Calculated properties

reaction Ru(CH2CHCHCH2)(PhEt)* → Ru(cyclo[C(CHCH3)CHCHCHCHCH])(CH2CHCHCH2)* + H* on Ru(0001) precovered with 10.1 H per nm², 1.59 nm² cell, PhEt: ethylbenzene by rev-vdW-DF2 (remark: the search may have missed a lower arrangement of the layer) => C-H distance in the transition state (breaking bond) 1.49 Å, magnitude of the transition state's imaginary frequency (rigid slab) 927 cm-1, net Bader charge on the adsorbate in the transition state -0.37 e, zero-point correction to the forward barrier -0.15 eV
the reaction cyclo[CCH(O)CHCHCHCH]* → cyclo[CCH(O)CCHCHCH]* + H* on Mo(111) by rev-vdW-DF2 => C-H distance in the transition state (breaking bond) 1.56 Å, magnitude of the transition state's imaginary frequency (rigid slab) 1135 cm-1, net Bader charge on the adsorbate in the transition state -2.01 e, zero-point correction to the forward barrier -0.14 eV
reaction Rh(acac)(cod)* → Rh(cyclo[CH2CH2CHCHCH2CHCHCH])(acac)* + H* on Rh(111) precovered with 10.2 H per nm², 1.57 nm² cell, acac: acetylacetonate, cod: 1,5-cyclooctadiene by rev-vdW-DF2 => C-H distance in the transition state (breaking bond) 1.62 Å, magnitude of the transition state's imaginary frequency (rigid slab) 794 cm-1, net Bader charge on the adsorbate in the transition state -0.33 e, zero-point correction to the forward barrier -0.19 eV